First-principles data

At the DFT-r2SCAN level, the Fe-Ni compound Fe7Ni5 [P4/mmm, #123] shows a mass per unit volume of 8.38 g/cc, an energy above the convex hull of competing phases of 15 meV/atom, a cohesive energy of 4.74 eV atom⁻¹ and a density of states at the Fermi level of 0.63 per eV per atom. At the DFT-r2SCAN level, corundum-type rhodium(III) oxide shows a mass per unit volume of 7.97 g/cc, an energy above the convex hull of competing phases of 7 meV/atom and a cohesive energy of 4.77 eV atom⁻¹. When Rh2O3 (R-3c) is measured, the density is 8.2 g/cm³ (rhombohedral).